CaCo2As2 [I4/mmm, tetragonal] was studied in r²SCAN, where its ρ equals 6.31 g/cc, its E_hull (compound itself excluded from the hull) equals 1 meV atom⁻¹, its energy of cohesion equals 4.05 eV atom⁻¹ and its DOS(EF) equals 0.43 per eV per atom.

Within r2SCAN+rVV10, RaAl2Te4 [P4/nbm, tetragonal] is found to have a volume per atom of 36.5 Å3/atom.